According to PBE, monoclinic HfTi$_{2}$C$_{3}$ (C2/m) has a smallest first-neighbour distance of titanium of 2.148 Å and a longest Ti–X distance (X = first-shell neighbor) of 2.245 Å.
According to PBE, HfTi3O8 (P2/m) has a smallest first-neighbour distance of titanium of 1.977 Å and a longest Ti–X distance (X = first-shell neighbor) of 1.991 Å.
According to PBEsol, monoclinic ordered Hf$_{0.4}$Ti$_{0.6}$N (C2/m) has a smallest first-neighbour distance of titanium of 2.109 Å and a longest Ti–X distance (X = first-shell neighbor) of 2.201 Å.
According to PBE, Ti3NiSi4 (Pm) has a smallest first-neighbour distance of titanium of 2.497 Å and a longest Ti–X distance (X = first-shell neighbor) of 3.317 Å.
At the r²SCAN level, orthorhombic Sr$_{2}$HfTiO$_{6}$ (Amm2) ((001)-plane biaxial strain: +3%, cell clamped out of plane) (remark: doubtful) shows a smallest first-neighbour distance of titanium of 1.847 Å.
According to PBEsol, monoclinic Ti$_{7}$IrSi$_{8}$ (Pm) has a smallest first-neighbour distance of titanium of 2.501 Å and a longest Ti–X distance (X = first-shell neighbor) of 2.730 Å.
At the r²SCAN level, monoclinic ordered Hf$_{0.25}$Ti$_{0.75}$Si (Pm) shows a smallest first-neighbour distance of titanium of 2.564 Å and a longest Ti–X distance (X = first-shell neighbor) of 2.825 Å.
At the PBEsol level, monoclinic HfZrTi$_{2}$O$_{8}$ (Pm) shows a smallest first-neighbour distance of titanium of 1.791 Å and a longest Ti–X distance (X = first-shell neighbor) of 1.996 Å.
At the r²SCAN level, monoclinic Ti$_{3}$TaNb$_{2}$C$_{6}$ (P2/m) shows a smallest first-neighbour distance of titanium of 2.173 Å and a longest Ti–X distance (X = first-shell neighbor) of 2.222 Å.
At the PBEsol level, Ti3VSi4 (Pm) shows a smallest first-neighbour distance of titanium of 2.503 Å and a longest Ti–X distance (X = first-shell neighbor) of 2.733 Å.
According to PBEsol, monoclinic Ca$_{2}$TiPtO$_{6}$ (C2/m) has a smallest first-neighbour distance of titanium of 1.925 Å and a longest Ti–X distance (X = first-shell neighbor) of 2.013 Å.
At the PBE level, monoclinic Ti$_{3}$V$_{3}$C$_{2}$N$_{4}$ (C2/m) shows a smallest first-neighbour distance of titanium of 2.053 Å and a longest Ti–X distance (X = first-shell neighbor) of 2.189 Å.
At the PBEsol level, monoclinic TiTa$_{2}$Nb$_{2}$N$_{5}$ (C2/m) shows a smallest first-neighbour distance of titanium of 2.101 Å and a longest Ti–X distance (X = first-shell neighbor) of 2.222 Å.
According to PBEsol, Ti3VO8 (C2/m) has a smallest first-neighbour distance of titanium of 1.930 Å and a longest Ti–X distance (X = first-shell neighbor) of 1.983 Å.
According to PBEsol, TiPdSi2 (P21/m) has a smallest first-neighbour distance of titanium of 2.554 Å and a longest Ti–X distance (X = first-shell neighbor) of 2.737 Å.
At the r²SCAN level, ZrTiNb4N6 (C2) shows a smallest first-neighbour distance of titanium of 2.125 Å and a longest Ti–X distance (X = first-shell neighbor) of 2.158 Å.
At the PBEsol level, monoclinic ZrTi$_{2}$CrC$_{4}$ (C2/m) shows a smallest first-neighbour distance of titanium of 2.112 Å and a longest Ti–X distance (X = first-shell neighbor) of 2.213 Å.
According to r²SCAN, HfTi2V3N6 (C2/m) has a smallest first-neighbour distance of titanium of 2.064 Å and a longest Ti–X distance (X = first-shell neighbor) of 2.164 Å.
At the PBEsol level, monoclinic ordered Hf$_{0.75}$Ti$_{0.25}$N (P2$_{1}$/m) shows a smallest first-neighbour distance of titanium of 2.132 Å and a longest Ti–X distance (X = first-shell neighbor) of 2.245 Å.
According to PBEsol, monoclinic ordered Hf$_{0.5}$Ti$_{0.5}$O$_{2}$ (C2/m) has a smallest first-neighbour distance of titanium of 1.747 Å and a longest Ti–X distance (X = first-shell neighbor) of 2.014 Å.
At the PBEsol level, monoclinic TiNiGe$_{2}$Si$_{2}$ (C2) shows a smallest first-neighbour distance of titanium of 2.547 Å and a longest Ti–X distance (X = first-shell neighbor) of 2.782 Å.
According to r²SCAN, monoclinic HfNb$_{2}$TiO$_{8}$ (Pm) has a smallest first-neighbour distance of titanium of 1.950 Å and a longest Ti–X distance (X = first-shell neighbor) of 2.025 Å.
At the r²SCAN level, monoclinic Ti$_{2}$CuAl$_{3}$ (Cm) shows a smallest first-neighbour distance of titanium of 2.691 Å and a longest Ti–X distance (X = first-shell neighbor) of 2.965 Å.
According to r²SCAN, monoclinic HfGe$_{2}$TiO$_{8}$ (C2/m) has a smallest first-neighbour distance of titanium of 1.931 Å and a longest Ti–X distance (X = first-shell neighbor) of 2.021 Å.
According to PBE, monoclinic WTi$_{3}$O$_{8}$ (C2/m) has a smallest first-neighbour distance of titanium of 1.966 Å and a longest Ti–X distance (X = first-shell neighbor) of 2.028 Å.
According to PBEsol, monoclinic TiCrN$_{2}$ (P2/m) has a smallest first-neighbour distance of titanium of 2.015 Å and a longest Ti–X distance (X = first-shell neighbor) of 2.146 Å.